Computed values

AgPdGa (P-6m2, no. 187), at the lattice parameters of MgPdGa by PET-OMat-S (machine-learned potential) (remark: without LO-TO splitting) -> ω_max(Γ) 191 1/cm
Zr8MgAl (P4/m, no. 83) by r2SCAN (remark: without LO-TO splitting) -> ω_max(Γ) 273 1/cm
MgCd2HgSe4 (I-42m, no. 121), +2.4% (001) biaxial strain by r2SCAN (remark: without LO-TO splitting) -> ω_max(Γ) 268 1/cm
Co2Ni3Ag (P4/mmm, no. 123), -0.75% (001) biaxial strain by EAM (force field) (remark: without LO-TO splitting) -> ω_max(Γ) 298 1/cm